Task: estimate the HSE result for substitutional Zn on an Si site near the amorphous SiO₂/amorphous InGaZnO₄ interface (at a depth of 1.0 Å in amorphous SiO₂ from interface 1, 4-fold coordinated by O) (remark: one site in one model; this method missed its lab check).
Answer: Fermi contact coupling of 17O at the atom carrying the most spin, charge state -1 -49.2 MHz

Task: estimate the HSE result for substitutional Ga on an Hf site near the amorphous HfO₂/amorphous In₃GaZn₂O₈ interface (at a depth of 1.9 Å in amorphous HfO₂ from interface 1, 8-fold coordinated by O) (remark: one site in one model; this method missed its lab check).
Answer: Fermi contact coupling of 17O at the atom carrying the most spin, charge state 0 -70.6 MHz

Task: estimate the HSE result for interstitial oxygen near the interface between amorphous HfO₂ and the underlying amorphous InGaZnO₄ (site 5.9 Å into a-InGaZnO₄ as measured from interface 2, bonding partners 1 In + 1 O + 1 Zn and 1 Ga + 1 In + 1 Zn in charge states 0 and -2, respectively) (remark: one site in one model; its depth differs with its charge; this method missed its lab check).
Answer: Fermi contact coupling of 17O at the atom carrying the most spin, charge state -1 -103.6 MHz

Task: estimate the HSE result for an O vacancy with Mg in place of Hf beside it near the interface of amorphous HfO2 on amorphous SiO2 (1.2 Å from interface 1 on the amorphous HfO₂ side) (remark: one site in one model; this method missed its lab check).
Answer: Fermi contact coupling of 17O at the atom carrying the most spin, charge state +1 -45.6 MHz

Q: What does HSE give for substitutional Al on an Ga site near the amorphous Al₂O₃/amorphous InGaZnO₄ interface (at a depth of 0.3 Å in amorphous InGaZnO₄ from interface 2, 5-fold coordinated by O) (remark: one site in one model; this method missed its lab check)?
A: The Fermi contact coupling of 17O at the atom carrying the most spin, charge state +1 is -63.3 MHz.

Task: estimate the HSE result for interstitial oxygen near the interface between amorphous HfO₂ and the underlying amorphous In₂O₃ (in a-HfO₂ 0.0 Å from interface 1, nearest neighbours 1 Hf + 2 O when q = +2, 2 Hf + 1 In when q = -2) (remark: one site in one model; this method missed its lab check).
Answer: Fermi contact coupling of 17O at the atom carrying the most spin, charge state -1 -51.1 MHz

Q: What does HSE give for interstitial oxygen near the interface between amorphous Al₂O₃ and the underlying amorphous In₃GaZn₂O₈ (in a-Al₂O₃ 1.4 Å from interface 2, nearest neighbours 1 Al + 2 O when q = +2, 3 Al + 1 In when q = -2) (remark: one site in one model; this method missed its lab check)?
A: The Fermi contact coupling of 17O at the atom carrying the most spin, charge state -1 is -49.5 MHz.